DFT results

Q: What does HSE06 with spin–orbit coupling give for negative charge carriers (e⁻) in Li7NbO6 (space group R3)?
A: The S (600 K, doping 1e+18 cm⁻³) is -836 μV/K, the S (600 K, doping 1e+19 cm⁻³) is -638 μV/K, the S (600 K, doping 1e+20 cm⁻³) is -439 μV/K and the S (600 K, doping 1e+21 cm⁻³) is -242 μV/K.

Q: What does HSE06 with spin–orbit coupling give for negative charge carriers (e⁻) in Ca3GaN3 (space group P6_3/m)?
A: The S (600 K, doping 1e+18 cm⁻³) is -417 μV/K, the S (600 K, doping 1e+19 cm⁻³) is -226 μV/K and the S (600 K, doping 1e+20 cm⁻³) is -78 μV/K.

Task: estimate the r²SCAN with spin–orbit coupling result for free holes in Ba4S3Se (space group Cmmm).
Answer: S (600 K, doping 1e+18 cm⁻³) 714 μV/K, S (600 K, doping 1e+19 cm⁻³) 516 μV/K, S (600 K, doping 1e+20 cm⁻³) 325 μV/K and S (600 K, doping 1e+21 cm⁻³) 162 μV/K

Task: estimate the HSE06 with spin–orbit coupling result for free holes in Cu2RbS4V (space group Ama2).
Answer: S (600 K, doping 1e+18 cm⁻³) 740 μV/K, S (600 K, doping 1e+19 cm⁻³) 542 μV/K, S (600 K, doping 1e+20 cm⁻³) 347 μV/K and S (600 K, doping 1e+21 cm⁻³) 168 μV/K

Q: What does r²SCAN with spin–orbit coupling give for electrons in Nd3InC (space group Pm-3m) (remark: The undoped crystal's own electrons and holes change the coefficient by 10 μV/K or more up to 10²¹ per cm³ at 300 K, up to 10²¹ at 600 K and up to 10²¹ at 900 K, and the second set's often at heavier doping and lower temperature too. Those values, of which some even have their sign reversed, hang on the overlap, and on giving electrons and holes the same relaxation time. r2SCAN can close a real gap. In the DFT code and without spin-orbit coupling, HSE06 gives these bands no gap)?
A: The S (600 K, doping 1e+18 cm⁻³) is 25 μV/K, the S (600 K, doping 1e+19 cm⁻³) is 24 μV/K, the S (600 K, doping 1e+20 cm⁻³) is 18 μV/K and the S (600 K, doping 1e+21 cm⁻³) is -37 μV/K.

Task: estimate the HSE06 with spin–orbit coupling result for free holes in Mg2N2Zn (space group C2/m).
Answer: S (600 K, doping 1e+18 cm⁻³) 810 μV/K, S (600 K, doping 1e+19 cm⁻³) 611 μV/K, S (600 K, doping 1e+20 cm⁻³) 413 μV/K and S (600 K, doping 1e+21 cm⁻³) 214 μV/K

Q: What does r²SCAN with spin–orbit coupling give for holes in Tl2SnO3 (space group Pnma)?
A: The S (600 K, doping 1e+18 cm⁻³) is 646 μV/K, the S (600 K, doping 1e+19 cm⁻³) is 448 μV/K, the S (600 K, doping 1e+20 cm⁻³) is 249 μV/K and the S (600 K, doping 1e+21 cm⁻³) is 55 μV/K.

Task: estimate the r²SCAN with spin–orbit coupling result for free holes in F7NbSn (space group P2_1/m).
Answer: S (600 K, doping 1e+18 cm⁻³) 797 μV/K, S (600 K, doping 1e+19 cm⁻³) 599 μV/K, S (600 K, doping 1e+20 cm⁻³) 400 μV/K and S (600 K, doping 1e+21 cm⁻³) 199 μV/K

Q: What does r²SCAN with spin–orbit coupling give for negative charge carriers (e⁻) in BaCl2·H2O (space group Pnma)?
A: The S (600 K, doping 1e+18 cm⁻³) is -519 μV/K, the S (600 K, doping 1e+19 cm⁻³) is -326 μV/K, the S (600 K, doping 1e+20 cm⁻³) is -162 μV/K and the S (600 K, doping 1e+21 cm⁻³) is -60 μV/K.

Q: What does HSE06 with spin–orbit coupling give for free holes in Ca3H2Sn (space group Cmcm)?
A: The S (600 K, doping 1e+18 cm⁻³) is 427 μV/K, the S (600 K, doping 1e+19 cm⁻³) is 382 μV/K, the S (600 K, doping 1e+20 cm⁻³) is 208 μV/K and the S (600 K, doping 1e+21 cm⁻³) is 111 μV/K.

Task: estimate the HSE06 with spin–orbit coupling result for negative charge carriers (e⁻) in Ca2CuP3Zn2 (space group P6_3/mmc).
Answer: S (600 K, doping 1e+18 cm⁻³) -671 μV/K, S (600 K, doping 1e+19 cm⁻³) -474 μV/K, S (600 K, doping 1e+20 cm⁻³) -280 μV/K and S (600 K, doping 1e+21 cm⁻³) -107 μV/K

Q: What does r²SCAN with spin–orbit coupling give for negative charge carriers (e⁻) in CaO11Ta4 (space group P6_322)?
A: The S (600 K, doping 1e+18 cm⁻³) is -733 μV/K, the S (600 K, doping 1e+19 cm⁻³) is -535 μV/K, the S (600 K, doping 1e+20 cm⁻³) is -338 μV/K and the S (600 K, doping 1e+21 cm⁻³) is -155 μV/K.

Q: What does HSE06 with spin–orbit coupling give for negative charge carriers (e⁻) in strontium hafnate (space group R-3c)?
A: The S (600 K, doping 1e+18 cm⁻³) is -586 μV/K, the S (600 K, doping 1e+19 cm⁻³) is -391 μV/K, the S (600 K, doping 1e+20 cm⁻³) is -215 μV/K and the S (600 K, doping 1e+21 cm⁻³) is -91 μV/K.

Task: estimate the r²SCAN with spin–orbit coupling result for free holes in half-Heusler BiLaPd (remark: The undoped crystal's own electrons and holes change the coefficient by 10 μV/K or more up to 10¹⁸ per cm³ at 300 K, up to 10¹⁹ at 600 K and up to 10²⁰ at 900 K, and the second set's often at heavier doping and lower temperature too. Those values, of which some even have their sign reversed, hang on the gap, and on giving electrons and holes the same relaxation time. HSE06 gives these bands a gap of 0.24 eV).
Answer: S (600 K, doping 1e+18 cm⁻³) 27 μV/K, S (600 K, doping 1e+19 cm⁻³) 95 μV/K and S (600 K, doping 1e+20 cm⁻³) 108 μV/K

Q: What does r²SCAN with spin–orbit coupling give for free holes in Cs2GeLi2O4 (space group P-1) (remark: The holes are so heavy that they may hop rather than move in bands, which the calculation assumes)?
A: The S (600 K, doping 1e+18 cm⁻³) is 779 μV/K, the S (600 K, doping 1e+19 cm⁻³) is 580 μV/K, the S (600 K, doping 1e+20 cm⁻³) is 382 μV/K and the S (600 K, doping 1e+21 cm⁻³) is 187 μV/K.

Q: What does r²SCAN with spin–orbit coupling give for holes in KAl2(PO4)2F·4H2O (space group Pba2) (remark: The holes are so heavy that they may hop rather than move in bands, which the calculation assumes)?
A: The S (600 K, doping 1e+18 cm⁻³) is 835 μV/K, the S (600 K, doping 1e+19 cm⁻³) is 636 μV/K, the S (600 K, doping 1e+20 cm⁻³) is 438 μV/K and the S (600 K, doping 1e+21 cm⁻³) is 236 μV/K.

Task: estimate the r²SCAN with spin–orbit coupling result for electrons in TiCoP (space group Pnma) (remark: The undoped crystal's own electrons and holes change the coefficient by 10 μV/K or more up to 10²⁰ per cm³ at 300 K, up to 10²¹ at 600 K and up to 10²¹ at 900 K, and the second set's often at heavier doping and lower temperature too. Those values, of which some even have their sign reversed, hang on the overlap, and on giving electrons and holes the same relaxation time. r2SCAN can close a real gap. HSE06 gives these bands no gap).
Answer: S (600 K, doping 1e+18 cm⁻³) -7 μV/K, S (600 K, doping 1e+19 cm⁻³) -7 μV/K, S (600 K, doping 1e+20 cm⁻³) -12 μV/K and S (600 K, doping 1e+21 cm⁻³) -42 μV/K

Q: What does r²SCAN with spin–orbit coupling give for negative charge carriers (e⁻) in BGe3H4NO8 (space group P-1)?
A: The S (600 K, doping 1e+18 cm⁻³) is -494 μV/K, the S (600 K, doping 1e+19 cm⁻³) is -298 μV/K and the S (600 K, doping 1e+20 cm⁻³) is -125 μV/K.

Q: What does HSE06 with spin–orbit coupling give for negative charge carriers (e⁻) in AsInOSr (space group P6_3mc)?
A: The S (600 K, doping 1e+18 cm⁻³) is -350 μV/K, the S (600 K, doping 1e+19 cm⁻³) is -168 μV/K and the S (600 K, doping 1e+20 cm⁻³) is -61 μV/K.

Q: What does r²SCAN with spin–orbit coupling give for holes in BiInO3 (space group Pnma)?
A: The S (600 K, doping 1e+18 cm⁻³) is 783 μV/K, the S (600 K, doping 1e+19 cm⁻³) is 584 μV/K, the S (600 K, doping 1e+20 cm⁻³) is 387 μV/K and the S (600 K, doping 1e+21 cm⁻³) is 196 μV/K.

Task: estimate the r²SCAN with spin–orbit coupling result for free holes in CuErPb (space group P6_3mc) (remark: The undoped crystal's own electrons and holes change the coefficient by 10 μV/K or more up to 10²⁰ per cm³ at 300 K, up to 10²¹ at 600 K and up to 10²¹ at 900 K, and the second set's often at heavier doping and lower temperature too. Those values, of which some even have their sign reversed, hang on the overlap, and on giving electrons and holes the same relaxation time. r2SCAN can close a real gap. In the DFT code and without spin-orbit coupling, HSE06 gives these bands no gap).
Answer: S (600 K, doping 1e+18 cm⁻³) -26 μV/K, S (600 K, doping 1e+19 cm⁻³) -26 μV/K, S (600 K, doping 1e+20 cm⁻³) -26 μV/K and S (600 K, doping 1e+21 cm⁻³) 7 μV/K

Task: estimate the r²SCAN with spin–orbit coupling result for negative charge carriers (e⁻) in zinc-blende magnesium selenide.
Answer: S (600 K, doping 1e+18 cm⁻³) -388 μV/K, S (600 K, doping 1e+19 cm⁻³) -200 μV/K and S (600 K, doping 1e+20 cm⁻³) -69 μV/K

Task: estimate the r²SCAN with spin–orbit coupling result for holes in Ca2TeO5 (space group C2/c).
Answer: S (600 K, doping 1e+18 cm⁻³) 704 μV/K, S (600 K, doping 1e+19 cm⁻³) 506 μV/K, S (600 K, doping 1e+20 cm⁻³) 311 μV/K and S (600 K, doping 1e+21 cm⁻³) 138 μV/K

Q: What does r²SCAN with spin–orbit coupling give for free holes in BCuHg2S4 (space group I-4) (remark: The undoped crystal's own electrons and holes change the coefficient by 10 μV/K or more up to 10¹⁹ per cm³ at 600 K and up to 10²⁰ at 900 K, and the second set's often at heavier doping and lower temperature too. Those values, of which some even have their sign reversed, hang on the gap, and on giving electrons and holes the same relaxation time. r2SCAN usually makes a gap too narrow. HSE06 gives these bands a gap of 1.27 eV)?
A: The S (600 K, doping 1e+18 cm⁻³) is 131 μV/K, the S (600 K, doping 1e+19 cm⁻³) is 507 μV/K, the S (600 K, doping 1e+20 cm⁻³) is 331 μV/K and the S (600 K, doping 1e+21 cm⁻³) is 168 μV/K.